Computed values

| Compound | Symmetry | Case | Theory | Remark | Result |
|---|---|---|---|---|---|
| Lu1 O7 Sc1 Si2 | C2 | Hᵢ⁰ center, 33-atom cell, from the pure elements | DFT (PBEsol) | - | defect formation energy 2.68 eV |
| Mg2GeSiN4 | P21 | - | SevenNet-0 (machine-learned potential) | - | bulk modulus 158 GPa |
| Au1 In1 Sn2 | P6̄m2 | Zn(Au) center, 25% Zn | WC | doubtful | density of states within about 0.4 eV of the Fermi level 0.517 states/eV per atom |
| Ba1 Pt1 Si1(001) surface | P2₁3 | 6.6 Å film | DFT (PBEsol) | - | mean distance to the nearest neighbour 2.560 Å; distance between the film's outermost nuclei 5.133 Å; shortest distance between two atoms 2.286 Å |